DFT results

CaTiN2 (space group P-6m2), on the lattice of SrTiN2; PBE (remark: doubtful); density of states within about 0.2 eV of the Fermi level 0.060 states/eV per atom
SnSi3C2Ge2 (space group Cmm2, #35); rev-vdW-DF2; density of states within about 0.2 eV of the Fermi level 0.206 states/eV per atom